Simulation summary

Calculations on In2SiGeO7 (Imma) with DFT-HSE06 (remark: doubtful: it includes the strain energy of another functional's geometry) yield an energy of mixing from In2Si2O7 and In2Ge2O7 in the Fd-3m structure of -2.067 meV/atom.

Calculations on rhombohedral In4SiGe3O14 (R-3m) with r2SCAN+D3(BJ)-ATM (remark: doubtful: the cell and its end members may not have kept one structure) yield an energy of mixing from In2Si2O7 and In2Ge2O7 in the Fd-3m structure of -0.724 meV/atom.